Calculated properties

compound; system; method; remark; energy of the heaped or upright form less the flat-lying form [eV]
3-atom antimony cluster adsorbed on the α-cristobalite SiO2(101) surface bearing 2.4 trimethylsiloxy and 2.4 OH groups per nm²; unreacted with the surface; r2SCAN+rVV10; "this method missed its lab check; may include a change of the surface itself; an atom lies within the surface; the flat form isn't level"; -0.11